A (100)-oriented surface of In2GaAs3 (Imm2, no. 44) (8.4 Å thick layer) was studied in HSEsol, where its computed min. direct gap equals 1.620 eV.
A (11-20) slab of CaAl2Si2 (approximately 8 Å thick, with Li on the outermost Ca sites) was studied in HSE06 hybrid DFT (remark: doubtful: this k-mesh is coarse for a metal), where its workfunction equals 5.06 eV.